First-principles data

Formula, System, Functional, Remark, Result
N on O's site in a stack of amorphous ZrO2 between TiN(001) electrodes with 5.2 more O per nm², "in the a-ZrO2 dielectric, 9.7 Å from the terminating plane of the electrode at interface 2, first shell of 4 Zr, density per area 8.6×10¹³ cm⁻²", HSE, one site in one model; the defect moves or rebonds away from this site, "equilibrium defect charge state at the electrode's Fermi level -1 e; Bader charge transfer from defect to electrode, in electrons gained by the electrode -0.33; d_min of the N atom (bond to Zr) 2.08 Å; Bader effective charge of the N atom (negative = electrons gained) -1.73 e"
oxygen vacancy in an O-rich W(110)/m-HfO2(010)/W(110) stack (5.6 additional O per nm²), "6.5 angstrom from the electrode's outer atomic plane at interface no. 1, inside monoclinic HfO2, bonding partners 3 Hf, 9.4×10¹³ per square centimetre", r²SCAN, one site in one model; another charge is nearly as low, "equilibrium defect charge state at the electrode's Fermi level 1 e; Bader charge transfer from defect to electrode, in electrons gained by the electrode 0.40; minimum Hf-Hf distance across the vacant site 3.41 Å"
Al on Hf's site in a stack of amorphous HfO2 between TiN(001) electrodes with 5.2 more O per nm², "5.6 Å from the electrode's outer plane at interface 1, in the amorphous HfO2, at a site bonded to 7 O, 8.6×10¹³ per cm²", r²SCAN, one site in one model, "equilibrium defect charge state at the electrode's Fermi level -1 e; Bader charge transfer from defect to electrode, in electrons gained by the electrode -0.35; Bader effective charge of the Al atom (negative = electrons gained) 2.60 e; d_min of the Al atom (bond to O) 1.85 Å"
lanthanum on hafnium's site in a stack of monoclinic HfO2(010) sandwiched between Mo(110) electrodes, "10.4 angstrom from the electrode's outer atomic plane at interface no. 1, inside monoclinic HfO2, bonding partners 7 O, 9.4×10¹³ per square centimetre", HSE, one site in one model, "equilibrium defect charge state at the electrode's Fermi level -1 e; Bader charge transfer from defect to electrode, in electrons gained by the electrode -0.28; d_min of the La atom (bond to O) 2.23 Å; Bader effective charge of the La atom (negative = electrons gained) 2.18 e"
interstitial oxygen atom in a metal–insulator–metal structure of orthorhombic Hf0.5Zr0.5O2 and W(001) electrodes, "6.6 Å from the electrode's outer plane at interface 1, in the orthorhombic Hf0.5Zr0.5O2, 7.5×10¹³ per cm²", LAK, one site in one model; the defect moves or rebonds away from this site, "equilibrium defect charge state at the electrode's Fermi level -2 e; Bader charge transfer from defect to electrode, in electrons gained by the electrode -0.87; Bader effective charge of the O atom (negative = electrons gained) -1.38 e"